First-principles data

HSE run on intermetallic TiAgAl6 in P4/mmm finished: lowest optical phonon at the zone centre (negative if imaginary) = 31.23 cm⁻¹
HSE run on Ag2AlGaS4 (silver aluminum gallium sulfide) in I-4 finished: volume = 22 Å³/atom
GGA-PBEsol run on MgSiO3 in R3c finished: hole mass (harmonic mean over directions) = 1.777 m_e, shear modulus (Hill average) = 147.7 GPa, Young's modulus (Hill average) = 365.2 GPa, elastic constant C11 = 471.0 GPa, elastic constant C12 = 157.1 GPa; vs experiment: MgSiO3 (perovskite, Pnma): shear modulus = 184 GPa (isotropic aggregate value); MgSiO3 (phase not stated): Young's modulus = 90 GPa (ceramic)
PET-OMat-S (machine-learned potential) run on intermetallic Mo4AlPt3 in Amm2 finished: bulk modulus = 234 GPa